Ag2ZnGeS4 in I-42m was studied in PET-OMAD-S (machine-learned potential), where its volume equals 21 Å³ per atom.